Relaxed structures from a DFT study of an Al vacancy near the interface of SiO2 on the polar faces of Al0.25Ga0.75N

They can include metastable forms and reference structures, such as a clean host or a free molecule. Learned potentials proposed many of the starting structures, and made any amorphous part.

A periodic cell (Al19Ga59H6N75O73Si33, charge +3), relaxed in r2SCAN:
265
Lattice="11.4786 0 0 -0.4415 11.4701 0 0.8757 -0.6175 24.9292" pbc="T T T"
N 2.235 8.847 0.31
Ga 4.079 9.38 0.43
N 8.446 7.193 0.506
N 4.624 11.175 0.554
N 9.403 4.154 0.691
N 0.136 6.46 0.692
N 5.386 7.915 0.675
N 1.875 0.413 0.836
N 6.22 4.927 0.791
N 3.305 5.761 0.761
N 10.362 1.113 0.943
N 7.223 1.914 0.878
N 4.125 2.727 0.944
N 1.044 3.4 0.852
N 10.745 9.552 0.865
N 7.739 10.273 0.884
Ga 1.902 7.05 1.21
Ga 10.263 7.707 1.23
Al 1.042 10.075 1.237
Ga 6.787 0.095 1.339
Ga 3.716 0.89 1.27
Ga 11.159 4.701 1.318
Ga 8.032 5.396 1.256
Al 0.587 1.656 1.441
Ga 9.023 2.392 1.403
Ga 2.785 4.007 1.429
Al 5.027 6.233 1.425
Ga 7.118 8.475 1.36
Al 9.463 10.838 1.438
Ga 5.904 3.187 1.504
N 8.089 5.418 3.248
N 1.993 7.04 3.222
N 10.244 7.718 3.216
N 1.111 10.003 3.171
N 6.793 0.095 3.29
N 3.715 0.891 3.263
N 0.643 1.647 3.311
N 9.007 2.397 3.346
N 11.204 4.68 3.269
N 9.385 10.758 3.316
N 5.928 3.236 3.418
N 2.862 4.079 3.363
N 5.16 6.41 3.417
N 6.959 8.325 3.414
Ga 1.947 0.348 3.898
Ga 10.336 1.107 3.94
Ga 9.443 4.188 3.942
Ga 0.13 6.448 3.883
Ga 10.72 9.497 3.876
Ga 7.268 1.928 3.988
Ga 4.135 2.737 3.968
Ga 1.067 3.446 3.954
Al 6.412 4.984 3.972
Al 3.303 5.835 3.957
Ga 8.518 7.154 3.953
N 5.554 7.902 3.968
Al 2.038 8.677 4.013
Ga 7.603 10.244 3.978
Ga 5.105 -0.068 4.052
N 5.53 7.95 5.54
N 1.969 0.334 5.824
N 6.396 4.934 5.838
N 3.282 5.76 5.827
N 0.236 6.442 5.839
N 2.438 8.729 5.796
N 10.822 9.498 5.808
N 10.357 1.092 5.863
N 7.229 1.814 5.904
N 4.152 2.638 5.888
N 1.04 3.437 5.875
N 9.495 4.191 5.878
N 8.595 7.207 5.873
N 7.655 10.285 5.895
N 4.637 11.005 5.879
Al 4.198 9.223 6.365
Al 6.831 0.076 6.539
Ga 3.698 0.853 6.534
Ga 0.644 1.623 6.504
Ga 9.029 2.38 6.49
Ga 5.942 3.159 6.529
Ga 2.815 3.949 6.489
Al 11.229 4.681 6.482
Ga 5.077 6.186 6.496
Al 1.965 6.947 6.47
Ga 10.364 7.729 6.503
Ga 7.267 8.467 6.493
Ga 1.072 10.057 6.516
Ga 9.478 10.771 6.482
Ga 8.145 5.427 6.569
N 1.969 6.949 8.331
N 4.244 9.194 8.276
N 6.805 0.091 8.4
N 3.715 0.868 8.449
N 0.695 1.564 8.43
N 9.021 2.365 8.392
N 2.854 3.906 8.404
N 11.232 4.659 8.353
N 10.331 7.761 8.428
N 7.175 8.458 8.434
N 1.119 10.083 8.441
N 9.491 10.746 8.397
N 5.908 3.208 8.458
N 8.087 5.421 8.493
N 5.111 6.234 8.467
Ga 2.441 8.742 8.931
Ga 10.354 1.082 9.017
Al 4.16 2.664 8.979
Ga 0.164 6.449 8.994
Ga 7.711 10.26 9.03
Ga 4.605 11.014 9.042
Al 2 0.361 9.104
Ga 7.254 1.896 9.068
Ga 1.073 3.378 9.081
Ga 9.471 4.144 9.06
Ga 3.318 5.675 9.056
Ga 8.566 7.221 9.131
Ga 10.827 9.524 9.137
Al 6.368 4.933 9.16
Al 5.469 7.989 9.152
N 4.126 2.716 10.798
N 2.417 8.676 10.85
N 10.342 1.1 10.905
N 0.204 6.479 10.903
N 7.745 10.269 10.931
N 2.041 0.383 11.031
N 7.293 1.901 11
N 1.032 3.295 11.013
N 9.478 4.086 10.956
N 3.248 5.712 11.017
N 4.571 11.004 11.01
N 6.353 4.918 11.104
N 8.581 7.23 11.055
N 5.386 8.066 11.125
N 10.88 9.568 11.113
Al 1.925 6.947 11.237
Ga 6.838 0.089 11.534
Ga 3.86 0.997 11.57
Al 0.59 1.52 11.608
Al 9.062 2.352 11.593
Ga 5.856 3.069 11.613
Ga 11.239 4.658 11.572
Ga 1.237 10.043 11.637
Ga 9.478 10.816 11.611
Ga 2.792 3.882 11.678
Ga 8.199 5.394 11.686
Ga 7.259 8.52 11.703
Al 3.989 9.322 11.672
Ga 5.016 6.203 11.818
Ga 10.372 7.727 11.787
O 5.078 1.929 13.035
O 2.67 9.752 13.099
O 11.735 0.902 13.206
H 2.851 3.8 13.193
O 6.955 -0.108 13.297
O 9.341 2.101 13.276
O 11.413 5.142 13.298
H 10.555 7.847 13.3
O 8.716 5.242 13.394
O 7.55 8.878 13.466
O 5.002 6.035 13.632
O 9.103 11.004 13.74
Si 10.321 1.05 13.997
Si 7.511 10.37 14.06
Si 10.099 5.223 14.224
O 3.253 7.682 14.576
Si 5.202 2.249 14.656
Si 2.99 9.265 14.684
O 6.376 3.394 14.76
O 4.387 10.024 14.895
Si 4.131 6.352 14.959
O 3.721 2.691 15.128
O 10.15 3.969 15.232
O 2.999 5.211 15.226
O 10.1 6.536 15.205
O 10.639 1.428 15.529
O 5.617 0.993 15.564
O 6.915 10.44 15.57
O 1.148 3.221 15.682
Si 2.684 3.73 15.811
O 1.864 9.539 15.806
O 7.745 5.576 15.894
Si 5.368 10.891 15.851
Si 11.067 2.934 16.035
Si 7.107 4.064 16.065
O 5.022 6.598 16.328
Si 8.933 6.656 16.302
O 8.608 8.253 16.521
O 10.877 9.663 16.628
O 8.114 3 16.752
O 5.893 4.273 17.125
Si 0.922 9.392 17.138
Si 9.438 9.385 17.347
O 4.859 10.55 17.338
O 2.978 3.762 17.378
O 10.61 3.054 17.596
O 8.577 10.734 17.639
Si 5.559 5.768 17.656
O 9.441 6.18 17.769
O 1.016 7.927 17.873
Si 9.051 2.96 18.088
O 1.385 10.528 18.226
O 6.886 6.27 18.502
Si 3.094 4.615 18.72
O 4.349 5.645 18.714
Si 5.339 -0.448 18.88
O 8.866 1.582 18.894
O 1.775 5.532 18.928
Si 8.395 5.768 18.934
O 9.855 8.904 18.85
Si 8.436 0.039 18.959
O 4.439 0.893 19.098
O 8.554 4.157 19.084
O 6.858 -0.049 19.166
Si 1.33 7.054 19.223
Si 1.631 -0.367 19.74
O 3.336 3.45 19.807
O 4.423 9.734 19.777
O 2.049 1.181 19.955
Si 3.527 1.869 20.034
O 2.561 7.806 19.96
Si 9.911 9.84 20.178
O 11.144 10.875 20.199
O 8.866 6.481 20.317
O 11.547 6.894 20.259
O 8.601 10.765 20.278
Si 3.214 9.105 20.643
O 2.102 10.267 20.791
Si 10.16 7.134 21.035
O 9.996 8.723 21.338
O 4.284 1.919 21.476
O 5.762 -0.231 21.992
O 3.563 8.638 22.191
Si 5.203 1.181 22.532
O 10.11 6.488 22.585
O 1.403 7.329 23.184
O 6.45 1.87 23.345
O 5.291 4.058 23.332
O 11.457 4.243 23.277
O 7.401 6.236 23.315
O 10.142 1.877 23.427
O 8.751 4.092 23.429
O 2.721 4.736 23.414
Si 2.536 8.413 23.422
Ga 6.097 10.541 23.415
O 1.512 0.93 23.521
O 4.735 6.532 23.462
O 5.865 8.715 23.524
O 8.275 -0.558 23.558
Ga 1.125 5.58 23.637
O 8.574 8.315 23.559
O 1.895 9.902 23.615
O 4.117 0.635 23.697
Ga 7.001 3.655 23.724
Si 8.951 6.74 23.668
O 10.356 10.277 23.714
Si 10.189 3.434 23.8
Si 6.173 7.164 23.805
Ga 11.257 0.561 23.872
Si 4.194 5.049 23.871
Si 2.684 -0.033 23.992
Si 8.867 9.806 24.03
H 8.078 1.28 24.781
H 1.956 2.77 24.755
H 11.55 9.035 24.774
H 5.085 2.159 24.858

A periodic cell (Al19Ga59H6N75O73Si33, charge +1, net moment 2 μB), relaxed in r2SCAN:
265
Lattice="11.4786 0 0 -0.4415 11.4701 0 0.8757 -0.6175 24.9292" pbc="T T T"
N 2.279 8.818 0.318
N 8.521 7.174 0.465
Ga 4.149 9.297 0.521
N 4.663 11.132 0.571
N 9.411 4.148 0.665
N 6.251 4.873 0.71
N 3.293 5.704 0.696
N 0.169 6.432 0.674
N 5.493 7.854 0.698
N 1.05 3.38 0.847
N 10.786 9.549 0.844
N 1.911 0.393 0.85
N 10.393 1.124 0.932
N 7.249 1.894 0.874
N 7.793 10.298 0.854
N 4.147 2.691 0.964
Ga 8.03 5.397 1.227
Ga 1.932 6.997 1.24
Ga 10.315 7.696 1.218
Ga 3.763 0.85 1.32
Ga 11.163 4.685 1.319
Al 1.083 10.048 1.258
Ga 6.828 0.082 1.37
Ga 9.038 2.394 1.403
Ga 2.797 3.973 1.44
Al 5.016 6.138 1.433
Ga 7.253 8.476 1.435
Al 9.513 10.846 1.419
Al 0.618 1.641 1.453
Ga 5.93 3.173 1.513
N 3.864 8.858 2.995
N 8.025 5.489 3.224
N 4.946 6.028 3.247
N 1.914 6.944 3.247
N 10.285 7.719 3.199
N 4.856 9.43 3.233
N 1.123 9.97 3.184
N 6.897 0.142 3.319
N 3.769 0.838 3.302
N 0.66 1.615 3.319
N 9.028 2.436 3.348
N 11.165 4.666 3.269
N 9.482 10.805 3.297
N 5.947 3.183 3.426
N 2.78 3.964 3.371
Ga 8.463 7.305 3.808
Ga 1.981 0.314 3.899
Ga 10.357 1.14 3.934
Ga 9.391 4.25 3.923
Al 6.293 5.006 3.92
Al 3.281 5.725 3.911
Ga 0.128 6.435 3.876
Al 2.177 8.638 3.942
Ga 10.78 9.493 3.854
Ga 7.733 10.285 3.926
Ga 7.293 1.936 3.991
Ga 4.137 2.696 3.953
Ga 1.025 3.417 3.953
Ga 4.741 11.301 4.071
N 1.951 0.338 5.838
N 6.332 4.965 5.828
N 3.22 5.747 5.826
N 8.513 7.269 5.792
N 2.397 8.737 5.81
N 10.786 9.515 5.803
N 10.327 1.115 5.868
N 7.213 1.839 5.923
N 4.123 2.656 5.895
N 0.988 3.44 5.886
N 9.443 4.23 5.872
N 0.182 6.451 5.853
N 7.635 10.304 5.87
N 4.616 11.043 5.948
N 5.413 8.024 6.11
Al 1.926 6.962 6.449
Ga 10.301 7.743 6.449
Al 6.804 0.1 6.539
Ga 3.687 0.877 6.529
Ga 0.621 1.626 6.493
Ga 9.001 2.414 6.477
Ga 5.912 3.188 6.509
Ga 2.774 3.958 6.472
Al 11.183 4.698 6.468
Ga 8.076 5.479 6.508
Ga 4.996 6.19 6.524
Ga 7.224 8.511 6.533
Al 4.1 9.297 6.495
Ga 1.047 10.044 6.487
Ga 9.454 10.788 6.463
N 11.19 4.672 8.35
N 1.931 6.965 8.338
N 6.778 0.11 8.415
N 0.658 1.577 8.432
N 8.99 2.391 8.391
N 2.812 3.919 8.407
N 10.278 7.776 8.401
N 4.166 9.252 8.398
N 1.071 10.099 8.44
N 9.447 10.772 8.393
N 3.677 0.896 8.465
N 5.874 3.227 8.461
N 8.042 5.456 8.468
N 5.056 6.235 8.531
N 7.15 8.49 8.494
Ga 10.319 1.107 8.999
Al 4.123 2.688 8.972
Ga 9.422 4.176 9.034
Ga 0.119 6.469 8.959
Ga 2.371 8.756 8.956
Ga 7.677 10.289 9.042
Al 1.962 0.374 9.085
Ga 7.222 1.92 9.053
Ga 1.034 3.394 9.059
Ga 3.27 5.683 9.064
Ga 8.528 7.238 9.129
Ga 10.78 9.538 9.101
Ga 4.57 11.059 9.067
Al 6.329 4.953 9.154
Al 5.423 8.007 9.163
N 4.092 2.737 10.804
N 10.308 1.12 10.899
N 9.437 4.108 10.943
N 0.154 6.495 10.88
N 2.362 8.685 10.881
N 7.706 10.295 10.949
N 2.002 0.395 11.026
N 7.263 1.921 10.998
N 0.995 3.312 11.001
N 3.2 5.724 11.045
N 4.54 11.031 11.043
N 6.324 4.936 11.113
N 8.545 7.246 11.064
N 10.836 9.583 11.095
Al 1.873 6.954 11.231
N 5.348 8.083 11.155
Ga 6.803 0.119 11.549
Ga 11.2 4.676 11.539
Ga 3.816 1.014 11.554
Al 0.557 1.543 11.588
Al 9.03 2.373 11.58
Ga 5.827 3.089 11.601
Ga 1.188 10.059 11.617
Ga 9.445 10.836 11.58
Ga 2.749 3.894 11.681
Ga 8.167 5.41 11.683
Ga 7.223 8.54 11.705
Al 3.95 9.34 11.675
Ga 4.979 6.218 11.817
Ga 10.337 7.745 11.768
O 5.071 1.956 13.041
O 2.664 9.769 13.114
O 11.72 0.944 13.2
H 2.791 3.776 13.197
O 6.955 -0.064 13.316
O 9.319 2.129 13.27
O 11.4 5.15 13.275
H 10.549 7.864 13.28
O 8.704 5.253 13.393
O 7.534 8.907 13.472
O 4.989 6.033 13.641
O 9.097 11.03 13.752
Si 10.304 1.078 13.984
Si 7.509 10.401 14.06
Si 10.094 5.238 14.206
O 3.261 7.697 14.6
Si 5.205 2.263 14.654
Si 3 9.282 14.681
O 6.383 3.405 14.767
O 4.401 10.036 14.894
Si 4.131 6.361 14.968
O 3.728 2.711 15.136
O 10.16 3.997 15.232
O 10.101 6.552 15.189
O 2.992 5.23 15.252
O 10.629 1.453 15.519
O 5.61 1.009 15.575
O 6.923 10.465 15.578
O 1.154 3.233 15.693
Si 2.689 3.742 15.822
O 1.882 9.559 15.811
O 7.748 5.591 15.892
Si 5.373 10.906 15.853
Si 11.069 2.952 16.029
Si 7.117 4.076 16.064
O 5.029 6.601 16.338
Si 8.941 6.669 16.293
O 8.623 8.267 16.518
O 10.902 9.665 16.621
O 8.129 3.013 16.746
O 5.911 4.28 17.133
Si 0.946 9.395 17.142
Si 9.461 9.398 17.34
O 4.868 10.545 17.336
O 2.994 3.758 17.388
O 10.618 3.067 17.593
O 8.606 10.751 17.625
Si 5.574 5.773 17.663
O 9.454 6.184 17.753
O 1.044 7.923 17.862
Si 9.059 2.972 18.085
O 1.408 10.527 18.229
O 6.903 6.285 18.497
Si 3.117 4.604 18.735
O 4.37 5.637 18.726
O 9.878 8.917 18.838
Si 5.356 -0.458 18.881
O 8.87 1.592 18.885
O 1.8 5.526 18.925
Si 8.414 5.783 18.93
Si 8.457 0.043 18.952
O 4.463 0.888 19.079
O 8.564 4.171 19.076
O 6.88 -0.061 19.15
Si 1.361 7.054 19.218
Si 1.664 -0.376 19.75
O 3.368 3.436 19.813
O 4.443 9.727 19.776
O 2.597 7.802 19.942
O 2.087 1.17 19.962
Si 3.568 1.853 20.047
O 11.569 6.895 20.233
Si 9.94 9.848 20.174
O 11.169 10.887 20.184
O 8.894 6.503 20.297
O 8.63 10.772 20.263
Si 3.247 9.087 20.664
O 2.124 10.244 20.79
Si 10.194 7.135 21.034
O 10.042 8.727 21.318
O 4.346 1.881 21.464
O 5.78 -0.285 22.033
O 3.604 8.599 22.189
Si 5.248 1.145 22.549
O 10.152 6.482 22.557
O 1.444 7.326 23.185
O 6.494 1.844 23.333
O 5.319 4.03 23.272
O 8.781 4.05 23.346
O 11.485 4.245 23.258
O 2.761 4.751 23.293
O 7.471 6.238 23.288
O 10.204 1.874 23.383
O 8.296 -0.571 23.51
O 1.562 0.903 23.511
O 4.809 6.504 23.479
O 8.654 8.325 23.532
Si 2.597 8.386 23.455
O 5.924 8.679 23.55
Ga 6.108 10.505 23.488
Ga 1.173 5.565 23.639
O 1.974 9.89 23.606
O 4.148 0.645 23.707
Ga 7.03 3.636 23.718
Si 9.005 6.754 23.661
O 10.392 10.294 23.677
Si 10.214 3.429 23.773
Si 4.222 5.02 23.831
Si 6.246 7.134 23.845
Ga 11.302 0.569 23.879
Si 2.732 -0.049 24.014
Si 8.903 9.823 24.012
H 8.096 1.261 24.777
H 1.953 2.744 24.751
H 11.598 9.028 24.753
H 5.099 2.116 24.878

A periodic cell (Al19Ga59H6N75O73Si33, charge -3), relaxed in r2SCAN:
265
Lattice="11.4786 0 0 -0.4415 11.4701 0 0.8757 -0.6175 24.9292" pbc="T T T"
N 2.274 8.864 0.416
N 8.536 7.188 0.472
N 9.437 4.159 0.637
N 4.617 11.153 0.556
N 6.341 4.792 0.686
N 3.127 5.661 0.692
N 0.15 6.45 0.677
N 1.872 0.409 0.844
N 10.754 9.577 0.825
N 7.822 10.383 0.777
N 10.378 1.141 0.91
N 7.241 1.87 0.857
N 4.13 2.705 0.942
N 1.024 3.362 0.854
N 5.462 8.093 0.912
Ga 4.034 9.417 1.126
Ga 8 5.388 1.204
Ga 1.944 6.996 1.233
Ga 10.311 7.706 1.211
Ga 7.335 8.577 1.231
Ga 6.798 0.089 1.333
Ga 3.733 0.891 1.305
Ga 11.169 4.696 1.311
Al 1.043 10.066 1.282
Ga 9.006 2.415 1.374
Ga 2.801 3.997 1.412
Al 9.498 10.876 1.422
Al 0.591 1.652 1.457
Ga 5.915 3.196 1.465
Al 5.373 7.839 2.892
N 4.063 9.233 3.132
N 8.052 5.434 3.204
N 1.947 7.013 3.23
N 10.274 7.719 3.196
N 7.179 8.47 3.178
N 1.087 9.981 3.195
N 6.77 0.067 3.28
N 3.718 0.844 3.28
N 0.616 1.626 3.322
N 8.97 2.398 3.333
N 11.17 4.682 3.273
N 9.434 10.787 3.292
N 5.903 3.169 3.391
N 2.795 3.963 3.354
N 5.005 6.24 3.706
Al 6.342 4.939 3.848
Al 3.218 5.729 3.845
Ga 8.498 7.202 3.842
Al 2.382 8.741 3.845
Ga 1.947 0.32 3.874
Ga 10.309 1.116 3.919
Ga 7.201 1.86 3.95
Ga 4.122 2.651 3.935
Ga 1.029 3.426 3.938
Ga 9.39 4.207 3.909
Ga 0.159 6.477 3.858
Ga 10.77 9.492 3.851
Ga 7.638 10.241 3.878
Ga 4.569 10.985 3.876
N 1.933 0.333 5.827
N 6.387 4.902 5.77
N 3.143 5.727 5.769
Ga 5.012 6.269 5.829
N 0.176 6.446 5.848
N 8.539 7.221 5.802
N 2.386 8.733 5.777
N 10.762 9.507 5.808
N 7.629 10.318 5.835
N 4.589 11.019 5.848
N 10.312 1.108 5.861
N 7.188 1.821 5.898
N 4.112 2.651 5.888
N 0.987 3.432 5.878
N 9.444 4.205 5.869
N 5.417 8.034 6.32
Ga 8.97 2.395 6.449
Al 11.18 4.689 6.446
Al 1.923 6.974 6.419
Ga 10.3 7.727 6.449
Ga 7.263 8.518 6.438
Al 4.083 9.302 6.425
Ga 1.047 10.02 6.446
Ga 9.425 10.782 6.443
Al 6.757 0.073 6.467
Ga 3.698 0.848 6.474
Ga 0.609 1.62 6.465
Ga 5.898 3.188 6.497
Ga 2.779 3.964 6.461
Ga 8.068 5.453 6.516
N 11.176 4.66 8.337
N 1.926 6.959 8.331
Al 5.419 7.919 8.304
N 4.099 9.293 8.345
N 6.749 0.085 8.375
N 3.663 0.885 8.442
N 0.637 1.57 8.415
N 8.969 2.377 8.379
N 2.8 3.912 8.402
N 10.271 7.756 8.406
N 7.215 8.487 8.421
N 1.05 10.083 8.419
N 9.423 10.766 8.39
N 5.868 3.207 8.461
N 8.032 5.438 8.48
N 5.054 6.172 8.595
Al 4.112 2.678 8.945
Ga 0.12 6.457 8.935
Ga 2.375 8.751 8.943
Al 1.943 0.357 9.03
Ga 10.3 1.098 8.97
Ga 7.196 1.89 9.025
Ga 1.032 3.389 9.029
Ga 9.406 4.164 9.017
Ga 3.313 5.687 9.039
Ga 7.636 10.255 9.016
Ga 4.552 11.023 9.044
Ga 8.498 7.233 9.13
Ga 10.764 9.524 9.057
Al 6.296 4.961 9.157
N 4.078 2.715 10.793
N 10.29 1.107 10.887
N 9.427 4.095 10.937
N 0.146 6.48 10.865
N 2.357 8.677 10.88
N 7.668 10.263 10.94
N 1.963 0.373 10.989
N 7.25 1.89 10.984
N 0.981 3.299 10.978
N 4.518 11.008 11.038
N 6.316 4.912 11.148
N 3.187 5.697 11.068
N 8.52 7.238 11.077
N 10.815 9.567 11.07
Al 1.876 6.937 11.185
Ga 6.777 0.09 11.539
Ga 3.775 0.976 11.453
Ga 11.195 4.667 11.51
Ga 9.41 10.808 11.493
Al 0.542 1.54 11.555
Al 9.009 2.362 11.557
Ga 5.819 3.077 11.589
N 5.317 8.086 11.609
Ga 1.17 10.03 11.572
Ga 2.738 3.886 11.671
Ga 8.147 5.398 11.673
Ga 10.316 7.731 11.738
Al 3.959 9.298 11.716
Ga 7.159 8.511 11.768
Ga 4.97 6.232 11.864
O 5.105 1.992 13.055
O 2.612 9.761 13.141
O 11.728 1.02 13.201
H 2.73 3.696 13.189
H 10.599 7.842 13.243
O 6.965 -0.091 13.313
O 9.31 2.166 13.26
O 11.396 5.113 13.265
O 8.702 5.251 13.397
O 7.696 8.929 13.503
O 4.923 5.843 13.703
O 9.113 11.082 13.801
Si 10.302 1.117 13.965
Si 7.553 10.414 14.067
Si 10.096 5.239 14.189
Si 5.229 2.288 14.648
O 3.303 7.691 14.622
Si 3.003 9.27 14.674
O 6.428 3.403 14.791
O 4.382 10.059 14.906
Si 4.112 6.323 14.991
O 3.768 2.766 15.164
O 10.107 6.562 15.175
O 10.177 4.033 15.267
O 2.917 5.265 15.352
O 10.618 1.481 15.514
O 5.609 1.026 15.58
O 6.926 10.476 15.581
O 1.166 3.21 15.725
O 1.899 9.518 15.837
Si 5.377 10.919 15.843
Si 2.692 3.747 15.857
O 7.754 5.602 15.902
Si 11.074 2.961 16.037
Si 7.139 4.083 16.077
Si 8.957 6.675 16.284
O 5.023 6.58 16.364
O 8.64 8.27 16.529
O 10.927 9.657 16.643
O 8.155 3.025 16.762
O 5.938 4.271 17.157
Si 0.972 9.378 17.166
Si 9.479 9.401 17.348
O 4.89 10.555 17.338
O 2.996 3.732 17.427
O 10.636 3.063 17.61
O 8.628 10.76 17.629
Si 5.582 5.762 17.678
O 9.468 6.179 17.742
O 1.056 7.917 17.909
Si 9.078 2.976 18.102
O 1.444 10.522 18.234
O 6.915 6.286 18.495
Si 3.131 4.588 18.769
O 4.39 5.613 18.75
O 9.881 8.916 18.844
Si 5.368 -0.464 18.889
O 8.877 1.594 18.893
O 1.823 5.524 18.95
Si 8.429 5.794 18.929
Si 8.474 0.04 18.964
O 4.481 0.887 19.075
O 8.586 4.181 19.085
O 6.899 -0.074 19.155
Si 1.38 7.048 19.271
Si 1.696 -0.388 19.761
O 3.378 3.421 19.84
O 4.447 9.72 19.772
O 2.114 1.159 19.962
O 2.617 7.797 19.984
Si 3.598 1.84 20.078
Si 9.965 9.843 20.185
O 11.189 10.886 20.155
O 8.9 6.535 20.273
O 11.573 6.866 20.256
O 8.657 10.773 20.265
Si 3.281 9.081 20.718
O 2.142 10.23 20.798
Si 10.195 7.121 21.064
O 10.09 8.72 21.31
O 4.387 1.86 21.466
O 5.759 -0.304 22.085
O 3.67 8.609 22.218
O 10.09 6.448 22.544
Si 5.278 1.143 22.593
O 5.354 4.165 23.242
O 11.515 4.293 23.234
O 2.813 4.782 23.17
O 1.535 7.341 23.226
O 6.488 1.914 23.319
O 10.231 1.938 23.322
O 8.817 4.129 23.273
O 8.227 -0.578 23.45
O 6.144 8.604 23.382
O 1.561 0.881 23.455
O 7.4 6.276 23.541
O 8.795 8.339 23.532
Si 2.706 8.38 23.542
Ga 6.04 10.37 23.532
O 10.365 10.386 23.534
O 2.051 9.887 23.598
O 4.128 0.687 23.716
Si 10.227 3.489 23.747
Ga 1.256 5.561 23.663
O 4.714 6.603 23.678
Si 8.968 6.744 23.69
Ga 7.04 3.739 23.775
Ga 11.296 0.623 23.869
Si 4.215 5.051 23.91
Si 8.9 9.88 23.936
Si 2.728 -0.043 24.015
Si 6.151 7.199 24.101
H 11.582 9.043 24.732
H 8.06 1.261 24.762
H 1.941 2.737 24.759
H 5.089 2.148 24.86
